Simulation summary

compound & symmetry & system & theory & remark & calculated lowest direct band-gap energy E_dir [eV] & observed \\
\hline
half-Heusler ScPtSb & F-43m & - & HSE06 & - & 1.435 & - \\
Rb2PtC2 & P-3m1 & - & HSE06@PBE & - & 1.879 & - \\
magnesium aluminum oxide spinel & Fd-3m & pressurized to 1.5 GPa & PBE+D3 & - & 5.442 & - \\
rhombohedral ordered Sc0.5In0.5N & R3m & - & LDA (VWN) & - & 1.365 & - \\
tetragonal PTO & - & biaxially strained by -1.6% in the (001) plane & r²SCAN & - & 3.260 & - \\
monoclinic titania & P21/c & at the lattice parameters of ZrO2 & PBE & doubtful: a control may not isolate what it is meant to, or may not be quite as described & 2.719 & unstrained TiO2 (anatase, I41/amd): smallest direct gap 3.5 eV \\
MgZnSSe & Pmm2 & - & PBEsol & - & 1.968 & - \\
ZnSiN2 & R3m & -3% biaxial strain in the (0001) plane & r²SCAN & - & 1.304 & - \\
CuAu-ordered Ga0.5Al0.5N & - & - & HSE06@PBE & - & 4.181 & - \\
B1 zinc(II) oxide & - & - & HSEsol & - & 3.869 & ZnO (P63mc): band gap 3.2 eV (300 K) \\
wurtzite gallium(III) nitride & - & at the lattice parameters of AlN & GW (G0W0 from PBE) & - & 3.753 & unstrained GaN (wurtzite, P63mc): band gap 3.39 eV (298 K) \\
tetragonal AlBP2 & P-4m2 & pressurized to 5 GPa & PBE+D3(BJ) & - & 0.606 & - \\